Simulation summary

| Crystal | System | Method | Remark | Result |
|---|---|---|---|---|
| gaseous ZrClI | name: chloroiodozirconium | r²SCAN-D4//ωB97X-D3(BJ) | not checked against measurements; probably a little low, as the bonds to iodine come out too short | VEA 1.30 eV |
| gaseous BH2Br | name: bromoborane | r²SCAN-D4//ωB97X-D3(BJ) | not checked against measurements | VEA 0.25 eV; adiabatic electron affinity E$_{ea}$ 0.47 eV; E(neutral) − E(anion) at the anion's equilibrium geometry 0.99 eV |
| gaseous CuF(vtms) | name: fluoro(vinyltrimethylsilane)copper | ωB97M-V//ωB97X-D3(BJ) | not checked against measurements | VEA 0.04 eV; adiabatic electron affinity E$_{ea}$ 0.55 eV; E(neutral) − E(anion) at the anion's equilibrium geometry 1.04 eV |
| gaseous InClI | name: chloroiodoindium | ωB97M-V//ωB97X-D3(BJ) | not checked against measurements; probably a little low, as the bonds to iodine come out too short | VEA 2.65 eV; E(neutral) − E(anion) at the anion's equilibrium geometry 3.58 eV |
| gaseous MoCl4(NEt2) | name: tetrachloro(diethylamido)molybdenum | ωB97M-V//ωB97X-D3(BJ) | not checked against measurements | VEA 2.91 eV; adiabatic electron affinity E$_{ea}$ 3.70 eV; E(neutral) − E(anion) at the anion's equilibrium geometry 3.94 eV |
| gaseous CuClBr | name: bromochlorocopper | PBE0-D3(BJ)//ωB97X-D3(BJ) | not checked against measurements; the double hybrid and the other functionals disagree | VEA 3.91 eV; adiabatic electron affinity E$_{ea}$ 3.94 eV; E(neutral) − E(anion) at the anion's equilibrium geometry 4.07 eV |
| gaseous Mo(CO)(PH3) | name: carbonyl(phosphine)molybdenum | ωB97M-V//ωB97X-D3(BJ) | not checked against measurements; a ground state's spin is unsure; spin-contaminated; the neutral has a lower form | VEA 0.66 eV |
| gaseous Ni(PH3) | name: (phosphine)nickel | CCSD(T)//ωB97X-D3(BJ) | not checked against measurements | VEA -0.03 eV; adiabatic electron affinity E$_{ea}$ 0.04 eV; E(neutral) − E(anion) at the anion's equilibrium geometry 1.16 eV |
| gaseous RuOBr | name: bromooxoruthenium | B2GP-PLYP-D3(BJ)//ωB97X-D3(BJ) | not checked against measurements; a ground state's spin is unsure; spin-contaminated; an electronic state is unsure | VEA 1.88 eV |
| gaseous CoMe(CO) | name: carbonyl(methyl)cobalt | ωB97M-V//ωB97X-D3(BJ) | not checked against measurements; spin-contaminated | VEA 0.78 eV |
| gaseous ZnBrI | name: bromoiodozinc | PBE0-D3(BJ)//ωB97X-D3(BJ) | not checked against measurements; probably a little low, as the bonds to iodine come out too short | VEA 0.47 eV; E(neutral) − E(anion) at the anion's equilibrium geometry 2.35 eV |
| gaseous [InI3]2 | name: indium triiodide dimer | PBE0-D3(BJ)//ωB97X-D3(BJ) | not checked against measurements; probably a little low, as the bonds to iodine come out too short | VEA 1.72 eV; E(neutral) − E(anion) at the anion's equilibrium geometry 3.61 eV |
| gaseous Ru(OAc) | name: (acetato)ruthenium | CCSD(T)//ωB97X-D3(BJ) | not checked against measurements; not a one-electron transition, so may not be a spectrum's first strong band | VEA 1.05 eV; E(neutral) − E(anion) at the anion's equilibrium geometry 1.42 eV |
| gaseous Ni(PF3) | name: (trifluorophosphine)nickel | r²SCAN-D4//ωB97X-D3(BJ) | not checked against measurements | VEA 0.90 eV; adiabatic electron affinity E$_{ea}$ 1.05 eV; E(neutral) − E(anion) at the anion's equilibrium geometry 1.14 eV |
| gaseous Zr(OiPr)2 | name: diisopropoxozirconium | B2GP-PLYP-D3(BJ)//ωB97X-D3(BJ) | not checked against measurements; a ground state's spin is unsure; spin-contaminated | VEA 0.17 eV |
| gaseous MoCp(CO) | name: carbonyl(cyclopentadienyl)molybdenum | B2GP-PLYP-D3(BJ)//ωB97X-D3(BJ) | not checked against measurements; a ground state's spin is unsure; spin-contaminated | VEA 0.69 eV; adiabatic electron affinity E$_{ea}$ 0.64 eV |